Simulation summary

first transition state in the aqueous cleavage of the Si-Cl bond of Si(SiH3)3-Cl (a cluster model of silicon after a halogen's etch) by HF2⁻, 1 further explicit water, etchant at 1 mol/L, associative path; at this point: Si-F forms by ωB97M-V/SMD//B3LYP-D4 → Si-Cl Wiberg bond order (bond to the leaving group) 0.65, intrinsic atomic orbital charge on the central Si 0.28 e, intrinsic atomic orbital charge on the leaving Cl -0.50 e, Si-F Wiberg bond order (forming bond) 0.15